DFT results

MnGaSn [I4/mmm]; PET-OMat-S (machine-learned potential) (remark: without LO-TO splitting); maximum zone-center phonon frequency (no LO-TO splitting) 221 cm⁻¹
BaSc2HfO6 [Pmc21], neutral Sc on the Ba site, vs. pure elements, 40 atoms/cell; r²SCAN+D3(BJ) (remark: doubtful: it includes the strain energy of another functional's geometry); ΔE_f 0.67 eV
BaZn2Sb2 [Pnma], (010) face, t_film = 6.7 Å; r²SCAN; surface energy γ 0.53 J m⁻²
ordered Sc0.25Al0.75N [P3m1]; WC; calculated widest band gap in the vicinity of the Fermi level 2.756 eV; calculated highest occupied to lowest unoccupied eigenvalue gap 2.756 eV
CoSn4 [Ccce]; LDA; calculated E_gap 0.00 eV
MgPd2Ga [P4/mmm], Li substituting for Ga, 1 in 8; r²SCAN; near-Fermi-level density of states (DOS, window half-width ≈ 0.4 eV) 0.369 states/eV per atom
FeZnSnO4 [Imma], substitutional Pb on the Sn site, 1 of 4 replaced; r²SCAN; a-axis lattice constant 6.011 Å; b-axis length 6.429 Å; lattice constant c 8.668 Å; average bond length at the dopant site (6 nearest neighbors) 2.412 Å; change in average atomic volume 1.822 %
Ti2MnFe [Fm-3m]; r²SCAN (remark: doubtful); near-Fermi-level density of states (DOS, window half-width ≈ 0.4 eV) 0.727 states/eV per atom; spin polarisation near the Fermi level -63.13 %; highest spin moment of any atom 1.041 Bohr magnetons
La2ScTe2S2 [I4/mmm], (100) surface, 7.2 Å film; HSE06 (remark: doubtful); electron work function 2.96 eV
AuAsS4 [P-1]; r²SCAN+D3(BJ); a-axis lattice constant 5.782 Å; b-axis length 7.122 Å; lattice constant c 8.027 Å
Ir2RhGa6 [P-3m1], substitutional Si on the Ga site (next to 4 Ir), 1 of 24 replaced; MS-PBEl; near-Fermi-level density of states (DOS, window half-width ≈ 0.4 eV) 0.419 states/eV per atom
CuCr4AlSe8 [F-43m], substitutional I on the Se site (next to 3 Cr and 1 Cu), 12.5% I doping; HSE06; calculated widest band gap in the vicinity of the Fermi level 0.685 eV; calculated highest occupied to lowest unoccupied eigenvalue gap 0.000 eV; M_tot per cell 13 Bohr magnetons; highest spin moment of any atom 3.441 Bohr magnetons